Si–Si bond breaking by HF attack on Si(SiH3)(OH)2-SiH3 in water (cluster model for Si), 1 M etchant, 6 more waters treated explicitly, associative channel
functional: LC-ωPBE-D3(BJ)/SMD//B3LYP-D4
remark: this method missed its lab check; in ωB97M-V/SMD it lies below a neighboring minimum, so is no barrier from that side
Gibbs energy of the third transition state relative to the separated reactants (H transfer, 25 °C): 65.4 kJ/mol

InSb (F-43m) with Ge on 3.12% of the Sb sites (4.5×10²⁰ cm⁻³), periodic array of neutral dopants, at the undoped r2SCAN+rVV10 lattice, no spin-orbit coupling
functional: TASK on r2SCAN geometries
remark: the same calculation in HSE06 missed its lab check
calculated change in the band gap (undoped host with as many holes in jellium): 0.004 eV
rise of the absorption edge (undoped host with as many holes in jellium): 0.410 eV
optical effective mass (undoped host with as many holes in jellium): 0.364 m_e
unscreened plasma energy (undoped host with as many holes in jellium): 1.31 eV

aqueous conversion of [Hf(HPO4)(OH)(H2O)4]⁺ (pentagonal bipyramidal, singlet, ligand bound by 2 phosphoryl O, protonated at phosphoryl O) to [Hf(H2PO4)(OH)2(H2O)4]⁺ (pentagonal bipyramidal, singlet, ligand bound by 1 phosphoryl O, protonated at phosphoryl O ×2), balanced by liquid water; ligand, in any protonation state: phosphate
functional: ωB97M-V/SMD//B3LYP-D4 with 12 explicit outer waters and a learned potential's vibrations
remark: not checked against measurements; unsure by about 10 kJ/mol
standard Gibbs energy change at 25 °C: 33.0 kJ/mol

H-passivated 4H-SiC(000-1), one H on each outermost C, after 2.0 H per nm² have been taken up, 0.98 nm² surface cell
functional: rev-vdW-DF2//r2SCAN+rVV10
remark: a rebuilt layer, which a real surface needn't reach; on the hexagonally stacked one of this polytype's two terraces; r2SCAN+rVV10 missed its lab check on level shifts
shift of the vacuum level from the unmodified surface (against the potential deep in the slab): 0.22 eV

AlHCl2(a) → AlCl2(a) + H(a) on the Co(0001) facet
functional: r2SCAN+rVV10//rev-vdW-DF2
remark: this method puts whole depositions too far uphill; a bond is so stretched that an adsorbate may be little more than its pieces
reaction energy (each species adsorbed separately): -0.53 eV

intermediate of the gas-phase addition Ta((CH3)3CN)(N(CH3)2)3 + BCl3 → Ta(BCl2NC(CH3)3)(N(CH3)2)3Cl, singlet, with both the reactant and the product bonds
functional: ωB97X-D3(BJ)
B-Cl distance (bond that the reaction breaks): 1.99 Å
B-Cl Mayer bond order (bond that the reaction breaks): 0.74
Ta-Cl distance (bond that the reaction forms): 2.59 Å
Ta-Cl Mayer bond order (bond that the reaction forms): 0.52
B-N distance (bond that the reaction forms): 1.50 Å
B-N Mayer bond order (bond that the reaction forms): 1.03

ordered Hf0.5Zr0.5O2 (space group Pc), (Al_Zr–Y_Hf) defect complex, polar orthorhombic phase, Hf and Zr in alternate (001) planes, charge -1, spin 1/2, about C1 symmetry, nucleus: Al with 6 O at 1.92 to 2.01 Å, part of the defect, 1.92 Å from the atom with the most spin
functional: r2SCAN on HSE06 geometries
remark: this charge is never the stable one
quadrupole coupling eQVzz/h of ²⁷Al: 3.23 MHz
net spin on the atom (in its Voronoi cell): -0.009 electrons

Mo (space group Im-3m), free-standing 1.18 nm thick (111) film, 13 atomic layers, with 5.8 Cl atoms/nm² adsorbed in an ordered layer on the top face, 300 K, current along [1-21]
functional: RPBE on rescaled r2SCAN geometries
remark: not checked against measurements
ballistic conductance per width: 6.62 G₀/nm
ballistic conductance per cross-sectional area: 0.431 ×10¹⁵ S/m²
ratio to the bulk's ballistic conductance per area: 0.356
ratio to the bulk's conductivity (at the same constant relaxation time): 0.118
ratio to the clean film's ballistic conductance (along the same crystal direction): 0.862

the aqueous cleavage of the Ge-N bond of GeF3-NH2 (a cluster model of the oxidised surface of a nitride of Ge) by H3PO4, 3 further explicit waters, etchant at 1 mol/L, associative path
functional: LC-ωPBE-D3(BJ)/SMD//B3LYP-D4
remark: this method missed its lab check; the change with temperature is unreliable
log10 of the Eyring rate per bond in s⁻¹ (80 °C, 1 mol/L of etchant): -1.0
log10 of the Eyring rate per bond in s⁻¹ (160 °C, 1 mol/L of etchant): 1.5

amorphous In-Ga-Zn oxide (In:Ga:Zn = 3:2:1), O atom (bonded to 2 In and 2 Ga; 3.44 Å from the defect) at an O vacancy (charge 0; the missing O was bonded to 2 In, 1 Ga and 1 Zn; nearest metals Zn at 1.5 Å, Ga at 1.7 Å, In at 2.2 Å, In at 2.7 Å and In at 3.2 Å)
functional: DFT (r2SCAN)
remark: such values missed their lab check; a learned potential made the glass
quadrupole coupling C_Q of ¹⁷O: 3.23 MHz
field-gradient asymmetry η: 0.51

InGaAs2, recoiling As atom, CuAu-ordered zinc blende structure, bonded to 2 Ga and 2 In, 144-atom cell at 0 K, kicked along [1 -0.15 -0.7], 42° from pointing at a bonded neighbour, on a line that passes 1.1 Å from the As atom 4.2 Å ahead, one trajectory after a recoil of 15.7 eV
functional: r2SCAN molecular dynamics
potential energy over the perfect crystal's (at 61.71 fs): 8.88 eV
potential energy over the perfect crystal's (at 89.68 fs): 9.12 eV
potential energy over the perfect crystal's (at 133.34 fs): 11.34 eV
potential energy over the perfect crystal's (at 200.84 fs): 11.73 eV
potential energy over the perfect crystal's (at 304.04 fs): 11.72 eV
potential energy over the perfect crystal's (at 451.29 fs): 10.18 eV

aqueous oxidation of the Si-H bond of SiH2(NH2)-H (a cluster model of hydrogen-rich nitride or polysilazane) by peracetic acid, 3 additional explicit water molecules, 1 M etchant, stepwise oxidation
functional: ωB97M-V/SMD//B3LYP-D4
remark: this method missed its lab check; probably overstates the barrier, as another protonated group would leave first
gas-phase electronic part of the Gibbs energy barrier at 25 °C: 21.2 kJ/mol
continuum solvation part of the Gibbs energy barrier at 25 °C: 44.2 kJ/mol
zero-point part of the Gibbs energy barrier at 25 °C: -3.8 kJ/mol
thermal enthalpy part of the Gibbs energy barrier at 25 °C: -3.8 kJ/mol
entropic (-TΔS) part of the Gibbs energy barrier at 25 °C: 9.9 kJ/mol

non-crystalline In–Ga–Zn oxide with [In]:[Ga]:[Zn] = 2:3:1, Zn atom (bonded to 4 O; 3.01 Å from the defect) at an O vacancy with one H 2.9 Å away (charge -1; as H on metal; the missing O was bonded to 1 In and 2 Ga; the metals nearest to the vacant site are Ga at 1.4 Å, Ga at 1.6 Å, In at 2.2 Å, Ga at 2.8 Å and Ga at 3.5 Å)
functional: HSE06 on r2SCAN geometries
remark: such values missed their lab check; a learned potential made the glass; metals trap two of the electrons, and in HSE06 such forms are almost never as stable as charge +1
quadrupole coupling C_Q of ⁶⁷Zn: -28.0 MHz

non-crystalline Ga-Zn oxide of metal composition Ga:Zn = 5:1, Ga atom (bonded to 5 O; 2.92 Å from the defect) at interstitial H (charge -1; as a hydroxyl; nearest metals Ga at 2.3 Å, Ga at 2.5 Å, Ga at 2.6 Å, Zn at 2.7 Å and Ga at 2.9 Å)
functional: HSE06 on r2SCAN geometries
remark: such values missed their lab check; a learned potential made the glass; metals trap two of the electrons
quadrupole coupling C_Q of ⁷¹Ga: -13.8 MHz

monoclinic Ga2O3, point defect Au_Ga, net charge +1, electron spin 1/2, host Ga site with 6 bonds to O averaging 2.00 Å, symmetry close to C1
functional: r2SCAN on HSE06 geometries
net spin on all the Au atoms: 0.39 electrons
net spin on all the Ga atoms: 0.00 electrons
net spin on all the O atoms: 0.61 electrons

beta-Si3N4, (P_Si–V_N) defect complex, 3-coordinate N site, mean N–Si bond length 1.74 Å, spin-only moments 1 μB (charge -1) and 0 μB (charge -2)
functional: hybrid DFT (HSE06)
remark: one charge is never the lowest (negative U); such values missed their lab check
relaxation energy (charge -1, from the geometry of charge -2): 1.43 eV
Huang Rhys factor (charge -1, from the geometry of charge -2): 24
effective phonon energy (charge -1, along the -1/-2 configuration coordinate): 54 meV
relaxation energy (charge -2, from the geometry of charge -1): 1.29 eV
Huang Rhys factor (charge -2, from the geometry of charge -1): 26
effective phonon energy (charge -2, along the -1/-2 configuration coordinate): 44 meV